Computed values

the gas-phase reaction TaCl4(hmds) → TaCl4 + hmds, hmds: bis(trimethylsilyl)amido; PBE0-D3(BJ) (remark: not checked against measurements); bond dissociation enthalpy at 298 K 366.1 kJ mol⁻¹; ΔS of reaction at T = 298 K and p = 1 bar 244 J/(mol K)
magnesium atom replacing molybdenum in a free-standing 2H-MoS2 monolayer; rev-vdW-DF2 (remark: not checked against measurements); formation energy for charge state q = 0, with μ_Mg from hexagonal close-packed Mg and μ_Mo from body-centered cubic Mo 3.64 eV
gas-phase reaction SiHCl3 + H2O2 → SiCl3OOH + H2; ωB97M-V//ωB97X-D3(BJ); enthalpy of reaction at 298 K -82.4 kJ mol⁻¹; ΔG of reaction at 100 °C and 1 bar -69.2 kJ mol⁻¹; ΔG of reaction at 200 °C and 1 bar -66.1 kJ mol⁻¹; ΔG of reaction at 300 °C and 1 bar -63.3 kJ mol⁻¹; ΔG of reaction at 400 °C and 1 bar -60.8 kJ mol⁻¹
Si(nPr)Cl3 adsorbed on TiN(111), with a full layer of O in the places of the next N, and H on one O in three, 1.08 intact molecules per nm²; r2SCAN+rVV10 (remark: an idealized termination); q_ads (Bader, net) 0.03 e; change in work function on adsorption (ΔΦ) 0.28 eV